First-principles data

With hybrid DFT (HSE06), we obtain for B-Nb2O5 (space group C2/c) a static dielectric constant ε0 of 34.4. In experiments on Nb2O5 (amorphous), the static permittivity is 40.
With DFT (r2SCAN), we obtain for α-quartz-type AsGaO₄ a static dielectric constant ε0 of 6.0.
With DFT (r2SCAN), we obtain for gamma-Y2Si2O7 (space group P21/c) a static dielectric constant ε0 of 9.2.
Calculations on Ca₂O₈V₃ (space group C2/m) with hybrid DFT (HSE06) yield a static dielectric constant ε0 of 23.0.